crystal	space group	theory	remark	enthalpy of formation [eV/atom]	lab value
BN	P-6m2, No. 187	DFT-PBEsol	doubtful: it includes the strain energy of another functional's geometry	-1.32	BN (phase not stated): formation enthalpy -59.97 kcal/mol (298 K, crystalline, fluorine bomb calorimetry)